At the GW (G0W0@r2SCAN) level, GaBN2 in P-6m2 (at 1 GPa) shows a theoretical bandgap of 2.80 eV.
At the HISS level, NbAgCu4 in F-43m shows an electronic DOS in a window of about ±0.2 eV centered on the Fermi energy of 0.322 states/eV per atom, a modulus of rigidity (Hill average) of 71.62 GPa, an aggregate Young's modulus Y (VRH) of 185.8 GPa, an elastic constant C11 of 234.5 GPa, an elastic constant C12 of 112.0 GPa and an elastic constant C44 of 79.55 GPa.